r2SCAN+rVV10 gives LuMgTiH7 in P21/c a formation energy from the elements of -0.49 eV per atom.

r2SCAN+rVV10 predicts that MoSi2O7 in P4bm has a magnetic moment of 0.00 μ_B/atom.

r2SCAN meta-GGA predicts that Ta2Au2Ge in P4/mbm (remark: the magnetic order is undecided) has a largest local moment of 0.37 μ_B, a net magnetization of 0.00 T, a magnitude of the spin polarization at the Fermi level of 0.00 % and a min(E_non-FM) − EFM of -1 meV per magnetic atom.

r2SCAN meta-GGA gives TiTa2FeCoGeC3 in P4mm a density of 10.31 g/cm^3, an E_hull (compound itself excluded from the hull) of 97 meV per atom, a cohesive energy Ec of 6.82 eV per atom and a density of states at the Fermi level of 0.35 per eV per atom.